compound  case  functional  remark  reactant adsorption energy before reaction (negative means binding) [eV]  E(adsorbed products) − E(separated reactants) [eV]
ZrO$_{2}$($\bar{1}$11) (monoclinic phase, bare surface)  etch step *Zr + *OH + HCl(g) → *Zr-Cl + H2O(g) (HCl turning OH into H2O; once the site has reacted with 1 HCl), 1.33 nm² slab cell  HSE06-D3(BJ)//r2SCAN+rVV10  not checked against measurements  -0.50  -1.01